When a random distribution of W on the Al sublattice of CuAl2 [I4/mcm, no. 140] (concentration 18% on the aluminum sublattice, 11.9 per 100 sites overall, frozen ions, orientationally averaged) is calculated with PBEsol + Kubo-Greenwood (remark: a cell changed shape, which a film might not allow), the ρ_0 is 120 micro-ohm cm and the residual resistivity per unit defect concentration is 10 μΩ cm per % of sites. When randomly placed Ta atoms on Ti sites in TiSi2 [Fddd] (6.2 per 100 lattice sites, or 19% of the Ti sites, atoms at rest, averaged over directions) is calculated with r2SCAN + Kubo-Greenwood on PBEsol geometries (remark: the extrapolation to zero broadening is over 20% unsure; may be somewhat high, as the method gives the perfect crystal a resistivity too), the ρ_0 is 7.5 micro-ohm cm and the residual resistivity per unit defect concentration is 1.2 μΩ cm per % of sites. When a random distribution of Cu on the W sublattice of W [Im-3m, no. 229] (c = 6.0/100 per lattice site, no phonons, direction-averaged) is calculated with r2SCAN + Kubo-Greenwood on PBEsol geometries (remark: spin-orbit coupling, which is left out, would probably raise it), the ρ_0 is 41.4 micro-ohm cm and the residual resistivity per unit defect concentration is 6.9 μΩ cm per % of sites. We ran PBEsol + Kubo-Greenwood on a random distribution of Si on the Al sublattice of Al3Sc [Pm-3m, no. 221] (concentration 8% on the aluminum sublattice, 5.8 per 100 sites overall, frozen ions, orientationally averaged) and found that its ρ_0 is 12.0 micro-ohm cm and its residual resistivity per unit defect concentration is 2.1 μΩ cm per % of sites. We ran PBEsol + Kubo-Greenwood on a random distribution of Pt on the Mo sublattice of Mo [Im-3m, no. 229] (c = 12.0/100 per lattice site, no phonons, direction-averaged) and found that its ρ_0 is 55.0 micro-ohm cm and its residual resistivity per unit defect concentration is 4.6 μΩ cm per % of sites. When a random distribution of Sn on the Si sublattice of CoSi2 [Fm-3m, no. 225] (concentration 9% on the silicon sublattice, 5.8 per 100 sites overall, frozen ions, orientationally averaged) is calculated with PBEsol + Kubo-Greenwood (remark: the extrapolation to zero broadening is over 20% unsure), the ρ_0 is 8.4 micro-ohm cm and the residual resistivity per unit defect concentration is 1.4 μΩ cm per % of sites. When a random distribution of Mo on the Ni sublattice of NiAl [Pm-3m, no. 221] (concentration 12% on the nickel sublattice, 6.1 per 100 sites overall, frozen ions, orientationally averaged) is calculated with LDA + Kubo-Greenwood on PBEsol geometries, the ρ_0 is 67.3 micro-ohm cm and the residual resistivity per unit defect concentration is 11 μΩ cm per % of sites. When randomly placed Ru atoms on Ti sites in TiN [Fm-3m] (2.9 per 100 lattice sites, or 6% of the Ti sites, atoms at rest, averaged over directions) is calculated with PBEsol + Kubo-Greenwood, the ρ_0 is 35.5 micro-ohm cm and the residual resistivity per unit defect concentration is 12 μΩ cm per % of sites.